Calculated properties

HSE06 predicts that Ti8Mo2NiPt (I4/mmm, #139) has a D(E) averaged from about 0.4 eV below to about 0.4 eV above E_F of 0.983 states/eV per atom.
HSEsol gives BaSr3Mg4 (Im-3m, #229) a D(E) averaged from about 0.4 eV below to about 0.4 eV above E_F of 0.790 states/eV per atom, an arithmetic mean of the Voigt and Reuss shear moduli of 14.28 GPa, an isotropic Young's modulus in the Voigt–Reuss–Hill (VRH) scheme of 34.54 GPa, a highest Γ-point phonon frequency of the simulation cell of 171.0 cm⁻¹, an E_mix (ref. BaMg and SrMg, both Pmma) of 8.539 meV atom⁻¹ and a ν (Hill average) of 0.210.
HSEsol predicts that BaCu2 (Cmmm, #65) has a D(E) averaged from about 0.4 eV below to about 0.4 eV above E_F of 0.361 states/eV per atom.
optPBE-vdW gives Ba2Ga3Si (P6/mmm, #191) (-3% biaxial strain in the (11-20) plane, other dimensions held) a D(E) averaged from about 0.4 eV below to about 0.4 eV above E_F of 0.497 states/eV per atom, a strain-induced change in total energy of 17.52 meV atom⁻¹ and a mean biaxial stress (tension positive) of -3.511 GPa.